Calculated properties

Compound & System & Method & Remark & Broken backbonds per supercell \\
\hline
initially bare Si0.5Ge0.5(100), with buckled dimers (p(2×2)), after adsorbing 4.9 HCl per nm² & 1.23 nm² supercell & r²SCAN+rVV10 & a rebuilt layer, which a real surface needn't reach; one random arrangement of the alloy & 5 \\
initially bare m-HfO2(-111) at an oxygen replacement density of 5.3 nm⁻², with 2 Br taking the place of each O & 1.31 nm² supercell & r²SCAN+rVV10 & a rebuilt layer, which a real surface needn't reach & 4 \\